Relaxed structures from a DFT study of these cases:
- C on O's site with added H near the interface of amorphous Al2O3 on amorphous InGa3Zn2O8
- C on O's site near the interface of amorphous Al2O3 on amorphous InGa3Zn2O8

They can include metastable forms and reference structures, such as a clean host or a free molecule. Learned potentials proposed many of the starting structures, and made any amorphous part.

A periodic cell (Al52CGa30HIn10O157Zn20, net moment 1 μB), relaxed in r2SCAN:
271
Lattice="11 0 0 0 11 0 0 0 25.3497" pbc="T T T"
Ga 8.368 3.912 0.239
O 7.852 9.401 0.258
O 0.293 9.926 0.286
In 2.528 3.922 0.451
Zn 7.559 0.377 0.719
Zn 3.614 0.678 0.706
O 5.608 7.211 0.753
Ga 9.593 9.115 0.916
Ga 5.542 5.255 1.023
Ga 3.448 7.367 1.046
O 5.79 3.22 1.237
O 3.682 5.49 1.176
O 8.949 5.471 1.17
In 10.978 6.21 1.229
O 1.513 7.744 1.208
O 9.011 2.826 1.612
O 3.006 2.302 1.694
Zn 10.956 2.889 1.694
O 3.321 10.066 1.72
O 0.379 1.005 1.781
Zn 1.454 9.729 1.907
O 9.012 10.582 2.131
O 6.286 0.412 2.198
O 0.791 4.5 2.325
O 9.864 7.814 2.304
Ga 6.032 2.15 2.676
Zn 8.295 6.386 2.781
O 5.98 5.521 2.871
O 3.92 7.79 2.854
Ga 10.302 0.407 3.184
O 7.27 7.965 3.164
Zn 8.758 3.647 3.299
In 7.307 10.004 3.394
Ga 2.832 2.037 3.483
Ga 5.617 7.297 3.456
Ga 3.859 9.819 3.459
O 0.401 9.855 3.611
O 4.644 2.585 3.93
O 0.95 6.754 3.932
Ga 10.71 8.108 3.925
O 7.293 2.513 3.971
Zn 4.771 4.631 4.043
O 2.915 0.348 4.103
Ga 1.252 4.826 4.084
O 9.986 1.865 4.329
O 8.731 5.224 4.325
O 5.467 9.679 4.332
Zn 2.782 7.167 4.478
O 1.729 2.958 4.584
O 3.068 5.229 4.78
O 8.607 10.691 4.907
O 3.044 8.949 5.11
Zn 1.678 10.357 5.138
Ga 8.252 1.521 5.236
O 5.169 7.149 5.293
O 9.883 7.996 5.536
Ga 5.408 2.45 5.667
O 5.864 4.268 5.758
O 0.438 4.704 5.792
Zn 10.713 2.883 5.938
Ga 4.816 8.894 6.003
O 6.603 1.155 6.141
In 7.822 4.946 6.208
Zn 10.666 6.363 6.457
O 8.76 2.831 6.566
In 2.349 3.961 6.585
In 8.879 9.452 6.59
O 0.505 10.435 6.603
Zn 4.761 5.852 6.673
O 3.95 2.537 6.804
O 6.848 9.064 7.032
O 4.582 10.509 6.969
O 1.17 7.279 7.237
O 9.184 5.754 7.49
O 0.999 2.59 7.576
Ga 6.358 10.861 7.557
Zn 1.398 0.718 7.727
Ga 0.691 8.942 7.688
O 6.363 5.926 7.796
O 4.254 8.068 7.847
O 3.312 5.327 7.884
O 8.422 0.068 8.043
O 9.95 8.911 8.437
Ga 4.364 2.012 8.522
In 8.169 2.174 8.543
Zn 2.588 7.129 8.553
Ga 3.856 9.879 8.601
O 6.086 1.361 8.748
In 6.166 7.857 8.777
O 2.051 9.366 8.846
O 3.121 0.706 8.864
Ga 5.98 4.813 9.234
Zn 9.254 4.952 9.212
O 0.125 0.492 9.347
O 7.528 3.96 9.391
Ga 0.732 2.725 9.534
O 4.609 3.531 9.534
O 5.579 9.852 9.486
O 9.909 3.075 9.574
O 1.547 4.46 9.682
Ga 9.485 10.774 9.68
Ga 3.332 4.83 9.921
Ga 9.443 7.904 9.911
O 7.7 7.435 10.049
O 4.884 6.136 10.086
Zn 1.745 10.894 10.27
O 10.039 6.279 10.445
O 8.239 0.993 10.52
Zn 6.296 0.361 10.557
O 2.119 7.001 10.59
C 1.812 1.909 10.978
O 9.772 9.427 11.007
H 2.837 2.281 11.069
O 3.01 9.823 11.239
In 0.746 5.489 11.319
In 9.161 2.624 11.665
Zn 7.945 6.33 11.755
O 3.5 4.883 11.927
Ga 4.545 6.447 11.944
Ga 2.228 8.322 11.895
O 5.258 1.018 12.069
O 10.882 3.712 12.105
O 8.145 4.472 12.149
O 6.183 6.983 12.44
Zn 3.773 10.955 12.592
Ga 1.046 1.448 12.71
O 10.238 1.062 12.838
Ga 9.883 9.132 12.866
O 3.56 7.631 13.014
O 8.578 7.824 13.047
O 0.669 8.357 13.002
Ga 6.14 1.899 13.397
O 0.758 5.681 13.397
O 2.046 0.038 13.477
O 7.984 2.145 13.61
Zn 4.012 4.143 13.616
Ga 6.831 8.277 13.605
O 5.917 3.705 13.661
Al 7.806 4.099 13.832
O 6.578 10.068 13.783
Al 0.161 4.08 13.871
O 1.325 2.724 13.982
Al 0.757 7.13 14.331
O 9.732 10.037 14.466
Ga 9.446 0.964 14.588
O 9.522 4.048 14.608
O 7.498 5.621 14.795
O 4.215 5.742 14.946
Al 3.796 7.571 14.867
O 5.511 1.379 15.111
O 5.797 7.645 15.11
O 3.46 9.381 15.116
Al 2.067 10.509 15.143
O 2.148 6.902 15.325
Al 6.496 10.881 15.321
O 3.31 3.464 15.435
O 10.38 7.312 15.375
Al 5.877 5.807 15.608
Al 8.809 6.509 15.703
Al 1.507 2.535 15.77
O 0.868 4.319 15.798
Al 2.567 5.172 15.812
O 8.085 0.416 15.914
O 10.559 1.935 15.896
O 2.342 0.992 16.036
Al 9.992 9.023 15.984
O 0.744 9.682 16.028
Al 4.809 2.744 16.127
O 8.296 8.229 16.08
Al 9.828 3.589 16.383
O 5.843 4.162 16.471
O 5.808 9.835 16.537
Al 6.638 8.23 16.755
Al 4.141 9.415 16.775
O 9.041 5.222 16.935
O 8.139 2.916 16.969
O 4.121 7.692 17.014
O 6.721 6.393 17.191
Al 7.358 4.476 17.369
Al 8.044 1.252 17.484
O 4.399 2.004 17.644
O 2.663 5.328 17.569
O 1.638 2.617 17.746
O 2.974 10.254 17.662
Al 1.229 9.671 17.764
Al 2.777 1.087 17.905
Al 2.942 7.001 18.131
O 10.271 9.166 18.077
O 10.416 3.516 18.182
O 1.492 8.004 18.231
O 6.621 0.655 18.338
Al 1.3 4.373 18.341
O 9.454 0.864 18.482
Al 0.021 1.848 18.515
O 6.947 8.569 18.48
O 0.99 0.258 18.572
O 0.23 5.772 18.581
Al 9.565 5.1 18.943
Al 7.345 6.863 18.946
Al 10.851 7.477 18.949
O 7.603 4.827 19.093
O 9.097 6.909 19.08
Al 5.231 1.611 19.203
Al 9.556 10.295 19.34
Al 6.474 10.099 19.396
O 4.812 9.396 19.642
O 3.493 1 19.662
O 3.549 6.829 19.762
O 6.06 2.953 20.137
O 1.988 4.279 20.065
O 6.054 6.482 20.109
O 0.574 1.944 20.235
O 8.064 10.135 20.23
Al 1.089 0.198 20.473
Al 6.238 4.741 20.544
O 5.794 0.504 20.627
Al 4.997 7.875 20.638
O 2.215 9.795 20.597
O 9.883 4.743 20.67
O 0.284 7.546 20.671
Al 3.894 10.539 20.674
Al 3.037 5.534 20.823
O 10.547 10.359 20.766
Al 1.402 3.069 21.247
O 4.46 4.638 21.4
Al 6.658 1.855 21.494
Al 0.132 5.874 21.532
Al 1.828 8.195 21.534
O 6.342 8.646 21.599
O 1.887 6.283 21.925
O 3.686 8.216 21.893
Al 7.707 9.618 21.895
O 8.344 2.381 21.976
O 7.281 4.914 22.049
Al 8.972 4.252 22.149
O 1.102 0.452 22.275
O 2.777 2.485 22.262
O 0.496 4.007 22.397
O 4.012 10.967 22.493
Al 10.726 10.216 22.593
Al 4.218 3.432 22.679
O 9.193 9.095 22.722
O 9.862 6.072 22.762
O 7.197 0.142 22.86
O 5.712 2.499 22.858
O 0.921 8.871 23.041
Al 2.576 0.858 23.057
O 5.09 6.415 23.443
Al 8.538 1.403 23.47
Al 6.661 5.788 23.475
Al 4.29 7.93 23.5
Al 5.468 10.833 23.543
Al 9.323 7.508 23.551
O 10.036 0.509 23.886
O 9.333 3.796 23.951
Al 0.101 3.985 24.078
O 7.66 7.144 24.063
O 5.462 9.168 24.156
O 4.105 3.514 24.441
O 2.171 0.577 24.714
O 2.968 8.035 24.661
Al 5.76 2.639 24.792
Al 1.149 8.418 24.79
O 5.187 0.896 24.92
O 7.593 1.962 24.877
O 6.695 4.604 24.857
O 0.979 5.187 25.002
O 10.351 7.735 24.983
O 0.575 2.617 25.094
Al 6.646 8.219 25.091
Al 0.46 0.776 25.248

A periodic cell (Al52CGa30HIn10O157Zn20, charge +2, net moment 1 μB), relaxed in r2SCAN:
271
Lattice="11 0 0 0 11 0 0 0 25.3497" pbc="T T T"
Ga 8.358 3.877 0.205
O 7.863 9.391 0.238
O 0.272 9.915 0.296
In 2.527 3.942 0.425
Zn 7.55 0.339 0.704
Zn 3.579 0.713 0.689
O 5.678 7.22 0.803
Ga 9.584 9.099 0.93
Ga 5.563 5.245 0.963
Ga 3.398 7.366 1.019
O 8.933 5.441 1.149
O 3.707 5.506 1.147
O 5.802 3.201 1.222
In 10.952 6.202 1.186
O 1.493 7.738 1.186
O 9.034 2.787 1.555
O 2.998 2.341 1.69
Zn 10.982 2.887 1.667
O 0.395 0.999 1.76
O 3.276 10.156 1.758
Zn 1.438 9.716 1.92
O 6.303 0.383 2.196
O 9.007 10.551 2.157
O 0.786 4.519 2.3
O 9.885 7.795 2.333
Ga 6.052 2.119 2.65
Zn 8.308 6.42 2.735
O 6.058 5.51 2.802
O 3.924 7.87 2.772
Ga 10.329 0.38 3.141
Zn 8.756 3.639 3.202
Ga 5.63 7.31 3.222
O 7.293 8.003 3.18
Ga 2.838 2.048 3.468
Ga 3.837 9.915 3.476
In 7.316 10.03 3.467
O 0.402 9.858 3.663
O 4.672 2.567 3.916
Zn 4.841 4.615 3.949
O 1.057 6.823 3.923
O 7.327 2.479 3.951
Ga 1.304 4.926 4.014
Ga 10.745 8.094 3.957
O 2.851 0.396 4.165
O 8.9 5.216 4.229
O 10.019 1.851 4.259
Zn 2.921 7.184 4.44
O 5.44 9.872 4.394
O 1.732 2.988 4.565
O 3.135 5.207 4.648
O 8.642 10.703 4.984
O 5.105 7.248 5.082
O 3.006 8.999 5.094
Ga 8.335 1.547 5.228
Zn 1.638 10.408 5.237
Ga 5.484 2.487 5.63
O 6.006 4.275 5.647
O 10.004 7.967 5.636
Zn 10.892 2.909 5.655
O 0.56 4.797 5.754
Ga 4.743 8.948 5.937
In 8.046 4.891 6.065
O 6.712 1.276 6.253
In 2.526 3.997 6.438
O 8.846 2.892 6.51
Zn 5.244 5.961 6.46
Zn 10.836 6.413 6.539
In 9.082 9.544 6.699
O 4.004 2.488 6.759
O 0.586 10.399 6.819
O 4.588 10.553 7.027
O 7.022 9.195 7.128
O 7.011 6.276 7.326
O 1.402 7.135 7.432
O 0.871 2.791 7.476
Ga 6.386 10.887 7.496
O 3.851 5.196 7.639
O 4.372 8.062 7.677
O 9.754 5.265 7.814
Ga 0.889 8.829 7.817
Zn 1.056 0.927 7.993
O 8.604 0.19 8.143
Ga 4.232 1.805 8.441
O 10.103 8.729 8.433
In 7.938 2.279 8.467
Ga 10.881 3.972 8.61
Zn 2.97 6.857 8.596
Ga 3.884 9.814 8.614
In 6.221 7.887 8.709
O 5.984 1.262 8.781
O 2.924 0.651 8.918
O 6.831 4.045 8.927
Zn 8.129 5.518 8.889
Ga 5.104 4.674 9.006
O 2.202 9.166 9.04
O 9.592 3.051 9.555
O 1.383 4.633 9.603
O 5.503 9.732 9.613
O 0.193 0.388 9.686
O 4.106 3.228 9.651
O 4.867 6.317 9.825
O 7.795 7.213 9.871
Ga 9.423 10.96 9.852
Ga 9.495 7.962 9.966
Zn 1.818 10.673 10.331
Zn 6.166 0.332 10.593
O 8.077 1.045 10.613
H 0.597 2.038 10.567
Ga 2.687 3.609 10.716
O 10.01 6.491 10.838
O 2.439 7.096 10.848
O 9.553 9.492 11.052
C 1.058 2.674 11.329
In 0.833 5.82 11.271
O 3.12 9.922 11.451
In 9.097 2.606 11.634
Ga 4.277 6.518 11.643
Zn 7.922 6.319 11.781
O 0.153 3.52 11.909
O 3.433 4.789 11.97
O 5.187 1.071 12.091
O 8.243 4.448 12.144
Ga 2.271 8.478 12.139
O 6.008 6.909 12.26
O 10.19 1.077 12.824
Ga 9.751 9.074 12.88
Zn 4.208 10.566 12.934
Ga 1.008 1.225 12.966
O 8.348 7.88 13.037
O 0.582 8.305 13
O 3.604 7.645 13.122
O 0.651 5.617 13.328
Ga 6.1 1.94 13.38
Ga 6.554 8.183 13.49
O 7.955 2.117 13.616
O 5.961 3.744 13.634
O 2.02 10.874 13.552
Zn 4.101 4.234 13.674
O 6.088 9.995 13.729
Al 7.821 4.088 13.822
O 1.304 2.663 14.01
Al 0.213 4.064 13.997
Al 0.692 7.058 14.32
O 9.676 10.025 14.455
Ga 9.344 0.95 14.597
O 9.536 3.972 14.563
O 7.497 5.605 14.77
O 4.2 5.713 15.024
Al 3.775 7.535 14.952
O 5.43 1.378 15.082
O 5.781 7.598 15.121
O 3.467 9.36 15.178
O 2.097 6.839 15.291
O 10.31 7.269 15.337
Al 2.057 10.447 15.258
Al 6.336 10.844 15.296
O 3.287 3.438 15.451
Al 5.885 5.77 15.621
O 0.876 4.306 15.748
Al 1.524 2.524 15.816
Al 2.568 5.143 15.838
Al 8.743 6.494 15.756
O 7.95 0.356 15.853
O 10.499 1.888 15.872
Al 9.959 8.991 15.976
O 2.316 0.975 16.051
O 8.289 8.227 16.123
O 0.689 9.632 16.055
Al 4.764 2.709 16.16
Al 9.737 3.499 16.39
O 5.82 4.121 16.471
O 5.769 9.785 16.553
Al 6.642 8.214 16.774
O 8.074 2.83 16.948
O 8.995 5.141 16.909
Al 4.121 9.36 16.888
O 4.055 7.627 17.009
O 6.732 6.363 17.174
Al 7.325 4.398 17.387
Al 7.961 1.159 17.467
O 2.624 5.279 17.587
O 2.882 10.215 17.642
O 4.352 1.954 17.662
O 1.593 2.601 17.745
Al 1.15 9.617 17.808
Al 2.721 1.047 17.933
O 10.249 9.119 18.111
O 10.35 3.46 18.169
Al 2.889 6.946 18.151
O 1.449 7.947 18.24
O 6.561 0.584 18.352
O 9.407 0.806 18.428
Al 1.283 4.333 18.389
Al 10.957 1.808 18.526
O 6.91 8.515 18.507
O 0.943 0.238 18.57
O 0.193 5.712 18.582
Al 9.533 5.039 18.956
Al 7.316 6.811 18.96
Al 10.812 7.42 18.968
O 7.571 4.767 19.096
O 9.065 6.845 19.062
Al 5.188 1.545 19.217
Al 9.53 10.269 19.342
Al 6.428 10.016 19.474
O 4.719 9.352 19.551
O 3.429 0.949 19.673
O 3.522 6.778 19.764
O 6.021 2.888 20.145
O 1.982 4.243 20.083
O 6.017 6.426 20.106
O 0.538 1.927 20.229
O 8.05 10.153 20.231
Al 1.067 0.177 20.472
Al 6.198 4.681 20.55
O 5.726 0.435 20.634
Al 4.946 7.835 20.577
O 2.163 9.748 20.584
O 9.859 4.699 20.678
O 0.246 7.49 20.684
Al 3.849 10.475 20.675
O 10.524 10.343 20.763
Al 3.02 5.5 20.852
Al 1.39 3.024 21.256
O 4.446 4.607 21.419
O 6.314 8.699 21.435
Al 6.634 1.778 21.497
Al 1.79 8.162 21.535
Al 0.118 5.821 21.559
O 1.876 6.27 21.94
O 3.675 8.204 21.864
Al 7.692 9.611 21.885
O 8.317 2.35 21.951
O 7.252 4.882 22.038
Al 8.928 4.198 22.132
O 1.08 0.438 22.265
O 2.766 2.448 22.264
O 0.51 4 22.389
O 3.977 10.918 22.495
Al 10.7 10.204 22.586
Al 4.207 3.386 22.68
O 9.169 9.074 22.709
O 7.173 0.136 22.832
O 9.851 6.029 22.786
O 5.69 2.442 22.856
O 0.893 8.856 23.037
Al 2.555 0.824 23.052
Al 8.539 1.409 23.464
Al 6.645 5.777 23.451
O 5.079 6.422 23.471
Al 9.318 7.488 23.538
Al 4.274 7.934 23.478
Al 5.444 10.827 23.532
O 10.023 0.494 23.878
O 9.323 3.723 23.918
O 7.645 7.138 24.021
Al 0.089 3.969 24.061
O 5.485 9.147 24.103
O 4.106 3.498 24.44
O 2.149 0.547 24.706
O 2.963 8.064 24.65
Al 5.751 2.601 24.785
O 6.695 4.591 24.828
Al 1.127 8.429 24.784
O 5.168 0.868 24.925
O 7.572 1.937 24.866
O 0.968 5.181 24.976
O 10.328 7.726 24.984
O 0.58 2.608 25.076
Al 6.657 8.212 25.069
Al 0.445 0.764 25.233

A periodic cell (Al52CGa30HIn10O157Zn20, charge +3), relaxed in r2SCAN:
271
Lattice="11 0 0 0 11 0 0 0 25.3497" pbc="T T T"
Ga 8.281 3.951 0.234
O 7.851 9.414 0.199
O 0.265 9.925 0.294
In 2.482 3.912 0.427
O 5.471 7.157 0.374
Zn 7.518 0.353 0.686
Zn 3.585 0.705 0.724
Ga 5.505 5.263 0.925
Ga 9.564 9.133 0.927
Ga 3.42 7.347 0.963
O 8.882 5.539 1.064
O 5.844 3.279 1.186
O 3.649 5.474 1.151
O 1.516 7.752 1.174
In 10.959 6.221 1.263
O 8.996 2.901 1.584
O 3.001 2.332 1.687
Zn 10.928 2.884 1.736
O 3.28 10.123 1.746
O 0.362 1.009 1.787
Zn 1.431 9.72 1.917
O 8.975 10.597 2.115
O 6.261 0.415 2.195
O 0.756 4.5 2.337
O 9.849 7.832 2.322
Ga 6.062 2.168 2.61
O 6.003 5.613 2.732
Zn 8.25 6.482 2.696
O 3.966 7.834 2.719
O 7.187 8.094 2.911
Ga 10.278 0.389 3.179
Zn 8.711 3.8 3.225
Ga 5.62 7.357 3.39
Ga 2.831 2.049 3.468
Ga 3.864 9.921 3.458
In 7.281 10.072 3.462
O 0.383 9.86 3.628
O 4.656 2.614 3.839
Zn 4.78 4.644 3.843
O 0.927 6.752 3.841
O 7.331 2.572 3.875
Ga 10.694 8.105 3.96
Ga 1.267 4.854 4.081
O 2.889 0.39 4.163
Zn 2.777 7.169 4.204
O 10.053 1.911 4.264
O 8.719 5.364 4.253
O 5.424 9.766 4.422
O 1.771 2.997 4.591
O 3.123 5.271 4.645
O 8.701 10.741 4.881
O 2.95 8.917 4.982
Ga 8.336 1.608 5.129
O 5.209 7.25 5.193
Zn 1.625 10.367 5.157
Ga 5.465 2.529 5.545
O 5.917 4.321 5.579
O 10.038 8.049 5.645
O 0.54 4.762 5.833
O 6.628 1.165 5.907
Zn 10.75 2.944 5.85
Ga 4.55 8.845 5.985
In 7.85 5.053 6.159
O 8.759 2.931 6.45
Zn 4.793 5.852 6.385
In 2.466 3.889 6.519
Zn 10.799 6.408 6.606
In 9.187 9.639 6.667
O 4.074 2.447 6.767
O 0.744 10.291 6.813
O 4.482 10.463 7.025
Ga 6.286 10.853 7.139
O 7.135 9.239 7.194
O 1.013 2.523 7.446
O 9.214 5.81 7.469
O 6.351 6.023 7.608
O 1.307 7.115 7.616
O 3.644 5.115 7.746
O 4.215 8.063 7.768
Zn 1.569 0.64 7.889
O 8.969 0.333 7.969
Ga 0.969 8.827 7.987
In 8.12 2.24 8.412
O 6.205 1.139 8.536
Ga 4.497 1.888 8.467
O 10.155 9.001 8.558
Zn 2.931 6.724 8.698
In 6.233 7.837 8.691
Ga 3.885 9.79 8.738
Ga 5.563 4.869 8.911
O 3.178 0.772 9.055
O 7.222 4.008 9.085
Ga 0.43 2.715 9.213
Zn 8.871 5.128 9.205
O 2.135 9.461 9.247
O 9.722 3.24 9.55
O 0.34 0.851 9.581
O 4.64 3.338 9.607
Ga 9.744 10.868 9.642
O 5.481 9.563 9.71
O 4.928 6.318 9.947
Ga 9.547 7.929 9.938
O 1.703 3.852 9.983
O 7.816 7.377 9.963
Zn 6.614 0.01 10.212
O 10.081 6.241 10.421
O 8.301 0.939 10.465
O 2.157 6.928 10.651
Zn 2.126 0.375 10.781
Ga 3.319 3.566 10.809
O 9.834 9.491 11.005
O 5.095 0.908 11.137
In 0.782 5.394 11.197
In 9.109 2.573 11.621
Zn 7.875 6.329 11.654
Ga 4.491 6.489 11.74
Ga 2.183 8.333 11.841
O 2.986 9.962 11.795
C 4.989 1.627 12.13
O 10.965 3.507 12.082
O 8.153 4.45 12.109
O 3.545 4.894 12.058
O 3.965 2.405 12.287
Ga 0.932 1.699 12.414
O 6.147 6.881 12.436
O 10.191 1.052 12.84
Ga 9.902 9.16 12.823
O 3.63 7.634 12.983
O 8.515 7.913 12.991
O 0.648 8.33 12.985
Zn 4.278 9.732 13.152
O 0.773 5.603 13.288
Ga 6.243 1.876 13.607
Ga 6.788 8.17 13.585
O 8.03 2.198 13.698
Zn 3.909 4.076 13.736
Al 7.98 4.162 13.818
O 6.163 9.998 13.79
O 6.01 3.765 13.905
Al 0.235 4.03 13.878
O 1.378 2.64 13.95
Al 0.767 7.048 14.239
O 9.752 10.013 14.456
Ga 9.461 0.925 14.595
O 9.597 4.087 14.603
O 7.522 5.618 14.813
H 6.022 3.782 14.906
O 3.382 9.333 14.869
Al 3.767 7.552 15.016
O 4.214 5.724 15.07
O 5.478 1.373 15.246
O 5.828 7.626 15.155
O 2.109 6.838 15.311
O 10.377 7.237 15.276
Al 6.317 10.795 15.434
O 3.293 3.427 15.516
Al 1.48 2.463 15.745
Al 5.888 5.835 15.658
Al 8.854 6.438 15.736
O 0.878 4.265 15.758
Al 2.256 10.262 15.767
O 7.972 0.305 15.863
O 10.556 1.898 15.865
Al 2.538 5.141 15.876
Al 10.015 8.937 15.87
O 2.357 0.959 15.98
O 8.359 8.172 16.138
O 0.685 9.566 16.206
Al 4.69 2.652 16.294
Al 9.821 3.524 16.385
O 5.842 4.063 16.43
O 5.695 9.709 16.624
Al 6.704 8.195 16.781
O 8.131 2.805 16.907
O 9.022 5.137 16.941
O 4.017 7.649 17.089
O 6.705 6.327 17.22
Al 7.372 4.353 17.368
Al 7.973 1.137 17.475
O 2.87 10.138 17.49
O 2.631 5.236 17.632
O 1.591 2.554 17.743
Al 4.357 9.262 17.69
O 4.309 1.921 17.787
Al 2.684 1.04 18.006
Al 1.088 9.519 17.993
O 10.377 3.444 18.184
Al 2.919 6.867 18.255
O 10.297 9.06 18.338
O 6.571 0.557 18.37
O 9.435 0.774 18.421
Al 1.256 4.293 18.397
O 1.491 7.87 18.38
Al 10.964 1.784 18.521
O 6.91 8.481 18.523
O 0.985 0.222 18.573
O 0.183 5.689 18.604
Al 9.533 4.996 18.984
Al 7.309 6.772 18.972
O 7.591 4.647 19.088
O 9.041 6.784 19.117
Al 10.784 7.37 19.061
Al 5.192 1.429 19.299
O 4.67 9.394 19.404
Al 9.534 10.283 19.414
Al 6.443 9.9 19.631
O 3.382 0.813 19.729
O 3.606 6.716 19.873
O 1.949 4.222 20.106
O 6.084 6.305 20.133
O 0.527 1.919 20.232
O 6.05 2.765 20.201
O 8.068 10.202 20.291
Al 1.08 0.189 20.497
Al 6.246 4.545 20.53
O 2.057 9.678 20.499
O 5.701 0.324 20.674
O 9.886 4.673 20.707
O 0.188 7.431 20.779
Al 3.79 10.289 20.777
O 10.517 10.401 20.825
Al 3.019 5.421 20.891
Al 5.053 7.505 20.977
Al 1.357 3.007 21.281
O 6.348 8.748 21.256
O 4.455 4.51 21.405
Al 1.727 8.161 21.545
Al 6.693 1.643 21.562
Al 0.133 5.78 21.63
O 3.676 8.477 21.81
Al 7.7 9.649 21.941
O 8.346 2.358 21.952
O 7.253 4.844 22.031
O 1.926 6.291 21.968
Al 8.92 4.196 22.126
O 1.101 0.43 22.281
O 2.735 2.441 22.276
O 0.536 4.019 22.435
O 3.945 10.954 22.542
Al 10.688 10.244 22.63
Al 4.211 3.303 22.662
O 9.171 9.083 22.746
O 7.13 0.151 22.808
O 5.164 6.715 22.767
O 5.675 2.346 22.872
O 9.83 5.959 22.858
O 0.876 8.872 23.045
Al 2.539 0.844 23.097
Al 6.595 5.848 23.337
Al 4.251 8.092 23.452
Al 5.442 10.948 23.531
Al 8.729 1.714 23.574
Al 9.316 7.477 23.554
O 10.06 0.571 23.922
O 9.317 3.595 23.921
O 7.597 7.189 23.933
O 5.501 9.233 24.038
Al 0.077 4.001 24.105
O 4.104 3.536 24.41
O 2.937 8.028 24.587
O 2.145 0.571 24.747
O 6.619 4.674 24.726
Al 5.741 2.629 24.779
Al 1.099 8.424 24.79
O 7.556 1.992 24.887
O 5.171 0.903 24.98
O 0.936 5.219 25.01
O 10.318 7.733 24.992
Al 6.647 8.27 25.013
O 0.593 2.643 25.112
Al 0.45 0.786 25.287
